First-principles data

Crystal, Space group, Method, Remark, Energy of formation [eV/atom]
Ag₂In₂Sn₃, I4/mmm, PET-OMat-S (machine-learned potential), -, 0.0
Br₆KRh, R-3, DFT (r2SCAN), -, -0.8
AsBiTe, Pnma, DFT (r2SCAN), -, -0.1
AuCa₂P, R3m, DFT (r2SCAN), -, -1.0
Ag₃BaCa₂O₆, C2/m, hybrid DFT (HSE06), doubtful: it includes the strain energy of another functional's geometry, -1.3
ZnInAsSe, R3m, DFT (r2SCAN), -, -0.6
Cl₆MgNaSb, P312, DFT-PBEsol, -, -1.5
LiLa2AgO2Te2, P-4m2, r2SCAN+D4, doubtful: it includes the strain energy of another functional's geometry, -2.4
Co₂GaSc, Cmcm, MACE-MPA-0 (machine-learned potential), doubtful: it relaxed to a cell whose proportions differ from the given one's by over 8%, -0.3
S₂Se₆Sn₃Ta, P3m1, r2SCAN+D3(BJ), -, -0.6
InYZn, P-62m, PET-MAD-S 1.6 (machine-learned potential), -, -0.5
AlBa₄InP₂Sn₂, Pm, DFT-PBEsol, -, -0.8